Computed values

HSE06 predicts that Cu2ZnGeS4 (Ama2) has a volume of 18.9 Å^3/atom.
PBEsol predicts that monoclinic SrPb$_5$Te$_6$ (#12) (+3% isotropic strain within the (001) plane) has a calculated electronic band gap of 0.79 eV.
OFR2 gives hexagonal SnTe (#194) (starting model isostructural with NiAs) a near-Fermi-level density of states (DOS, window half-width ≈ 0.2 eV) of 0.161 states/eV per atom and an average Fermi velocity of 5.542 10⁵ m/s.
PBEsol predicts that monoclinic Nb$_2$VN$_3$ (#8) (+1.2% uniaxial strain parallel to [100]) has a volume of 9.8 Å^3/atom.
LDA gives trigonal AuAgPd$_2$In$_2$ (#156) a near-Fermi-level density of states (DOS, window half-width ≈ 0.2 eV) of 0.395 states/eV per atom.
MACE-MPA-0 (machine-learned potential) gives hexagonal LuV$_2$ (#191) (remark: doubtful: it relaxed to a cell whose proportions differ from the given one's by over 8%) a lowest zone-center optical phonon frequency (negative if imaginary) of -90.04 cm^-1.
r²SCAN gives HfO2 (Pa-3) (remark: doubtful: two programs disagree under PBEsol) a harmonic mean of the directional hole effective masses of 1.256 m0.
r²SCAN gives orthorhombic Cd$_5$Se$_4$Te (#71) an E$_f$ of -0.58 eV/atom.
PBEsol predicts that monoclinic Lu$_2$AlNbO$_7$ (#8) has a volume of 14.1 Å^3/atom.
PET-OMat-S (machine-learned potential) predicts that GdHgGa (P63/mmc) (-1% uniaxial strain along [1-100]) has a ΔE vs. the undeformed cell of 0.741 meV/atom and a uniaxial stress σ (positive in tension) of -1.034 GPa.
AM05 gives tetragonal Zr$_2$TiAg$_3$ (#123) (remark: doubtful: it includes the strain energy of another functional's geometry) an E$_f$ of 0.00 eV/atom.
r²SCAN gives tetragonal V$_5$Mn$_4$Cu (#123) (pressure: 6 GPa) a volume of 11.6 Å^3/atom.
r²SCAN predicts that monoclinic InGa$_3$Se$_4$Te$_2$ (#8) has a volume of 29.0 Å^3/atom.
HSE06 predicts that tetragonal WAl$_2$ (#139) has a calculated electronic band gap of 0.00 eV.
HSE06 predicts that Cd4GeSiO8 (P2/m) has a m$_e$* of 0.23 m0.
MACE-MPA-0 (machine-learned potential) gives monoclinic Pt$_2$Ni$_2$GeSi$_3$ (#6) an E$_f$ of -0.54 eV/atom.
SevenNet-l3i5 (machine-learned potential) predicts that orthorhombic InAl$_4$P$_4$Sb (#44) has an E$_f$ of -0.45 eV/atom.
PBEsol gives Y4InGaN2 (P-6m2) a bulk modulus B$_0$ of 93 GPa.
HSE06 predicts that orthorhombic SrNiPdGaSi (#28) has an E$_f$ of -0.64 eV/atom.
HSEsol gives monoclinic CaLaCuAsP (#8) a calculated electronic band gap of 0.56 eV.
PBEsol+DMFT predicts that FeSi (Pm-3m) has a largest paramagnetic-state d-shell local moment at long times of 0.093 μB, a maximum short-time (τ = 0) d-shell moment of 1.553 μB and a quasiparticle mass enhancement factor m*/m$_b$ of 1.307.
HSEsol predicts that LiMgBN2 (I-4m2) has a Debye temperature Θ$_D$ from the average sound velocity of 546.9 K.
MEAM (force field) predicts that orthorhombic Mn$_2$FeCo (#38) (+0.5% isotropic strain within the (001) plane) has a ΔE vs. the undeformed cell of 0.414 meV/atom and an average of the two in-plane principal stresses (tension taken as positive) of 1.083 GPa.
PBEsol predicts that Ta$_2$GaC MAX phase has a near-Fermi-level density of states (DOS, window half-width ≈ 0.2 eV) of 0.380 states/eV per atom.